DFT (r2SCAN) gives strontium hexaluminate (SrAl12O19) (P6_3mc) an elastic modulus c11 of 438 GPa, an elastic modulus c12 of 164 GPa, an elastic modulus c13 of 97.9 GPa, an elastic modulus c33 of 307 GPa and an elastic modulus c44 of 112 GPa.
DFT (r2SCAN) gives Y4SiN3 (P63/mmc) an elastic modulus c11 of 253 GPa, an elastic modulus c12 of 72.8 GPa, an elastic modulus c13 of 75.7 GPa, an elastic modulus c33 of 263 GPa and an elastic modulus c44 of 97.2 GPa.
DFT (r2SCAN) predicts that Sc6AgC3 (P2_1/m) has an elastic modulus c11 of 157 GPa, an elastic modulus c12 of 72.7 GPa, an elastic modulus c13 of 61.5 GPa, an elastic modulus c22 of 198 GPa, an elastic modulus c23 of 50.6 GPa and an elastic modulus c33 of 169 GPa.
DFT (r2SCAN) gives lanthanum aluminum germanide (LaAlGe) (I4_1md) an elastic modulus c11 of 117 GPa, an elastic modulus c12 of 45.9 GPa, an elastic modulus c13 of 48.7 GPa, an elastic modulus c33 of 174 GPa, an elastic modulus c44 of 58.8 GPa and an elastic modulus c66 of 68.5 GPa.